Simulation summary

1. HfTe (space group R-3m, no. 166), (0001) surface: r2SCAN+rVV10 surface energy 0.18 J/m2
2. BaMg2Si2O7 (space group C2/c, no. 15), V_Si^0: r2SCAN change of the net moment by a vacancy 0.00 μB
3. yttrium tritelluride (space group Cmcm, no. 63): vdW-DF3-opt2 net magnetic moment 0.00 μB/atom
4. FeGe2 (space group I4/mcm), dilute Al solute: r2SCAN heat of solution of Al -0.62 eV, heat of solution of Al at saturation -0.14 eV, change of volume by one atom of Al -1.4 Å³
5. Sr7Pb3N2 (space group Cmmm, no. 65): r2SCAN bulk modulus 39 GPa
6. Rh2Sn (space group Pnma, no. 62): PBEsol density 11.60 g/cm³, energy above competing phases -6 meV/atom, states at Fermi level 1.01 per eV per atom
7. Ti4As3 (space group I-43d, no. 220), face: (1 0 0), rich: As: r2SCAN surface energy of the lowest termination of (100) at the As-rich limit 1.05 J/m²
8. BaTe2O6 (space group Cmcm, no. 63): G0W0 from r2SCAN (with r2SCAN's spin-orbit coupling added) computed least direct gap by G0W0 with spin-orbit coupling 4.48 eV, computed excess of the least direct gap over the band gap by G0W0 with spin-orbit coupling 0.48 eV
9. FeCo3 (space group Pm-3m, no. 221), (111) surface, slab: large: RPBE adsorption energy of N by RPBE -0.44 eV, adsorption energy of O by RPBE -0.21 eV, adsorption energy of N less that of O by RPBE -0.225 eV
10. B2 ZrZn, (110) surface: r2SCAN (remark: on (110), next to Zn and Zr) energy of H2's fragments side by side in r2SCAN -2.05 eV
11. Ru4Ir3 (space group R-3m), (0001) surface: r2SCAN adsorption energy of O by r2SCAN -0.61 eV, adsorption energy of CO by r2SCAN -1.95 eV, adsorption energy of O less that of CO by r2SCAN 1.343 eV
12. LiGaGe (space group P63mc, no. 186), (10-10) surface: r2SCAN work function 3.04 eV